Calculated properties

Measurements on GaAs (cubic, F-43m) find a density of 5307 kg/m³ (single crystal). r²SCAN predicts that SC16 GaAs in Pa-3 has a unit cell dimension a of 6.961 Å, a ρ of 5.696 g/cc, an average nearest-neighbor distance of 2.413 Å, a shortest center-to-vertex distance in the Ga coordination polyhedron of 2.413 Å and a longest Ga bond length in the first coordination shell of 2.512 Å.

DFT-LDA predicts that ThAg₂Rb₂O₄ in C2/m has an electron effective mass m* of 0.60 m_e.

GGA-PBEsol predicts that SnCuRuTi in I4̄m2 has a formation energy per atom of -0.27 eV atom⁻¹.

HISS gives In6P3NSb2 in P3m1 an average volume per atom of 26.2 Å³/atom.

GGA-PBEsol gives GaInPSb in Pmm2 an average volume per atom of 26.8 Å³/atom.

MACE-MPA-0 (machine-learned potential) predicts that TaRbO₃ in R3̄ has a softest optical mode frequency at q = 0 (negative if unstable) of 71.31 1/cm.

GGA-PBEsol gives PtBa₄P in P2/m an average DOS within approximately ±0.4 eV of the Fermi level of 0.734 states/eV per atom.

PET-MAD-S 1.6 (machine-learned potential) gives In₂Ni₃Ge in P6/mmm ((112̄0) plane strained biaxially by -2.4%) a strain-induced change in total energy of 10.90 meV/atom and a mean in-plane stress σ_∥ (positive = tensile) of -4.522 GPa.

MACE-MPA-0+D3(BJ) (machine-learned potential) predicts that Ca₅OSe₄ in I4̄m2 has a B_0 of 41 GPa.

In experiments on CaO (Fm-3m), the static permittivity is 11.8 (ceramic, at 1 MHz). DFT-LDA gives CaO in P6₃/mmc a static k value of 13.0.

GGA-PBEsol gives Cd₆MgSe₆Te in R3m (remark: without LO-TO splitting) an ω_max(Γ) of 311 1/cm.

WC gives Ca3Ag2Zn in Cmmm an average DOS within approximately ±0.2 eV of the Fermi level of 0.783 states/eV per atom.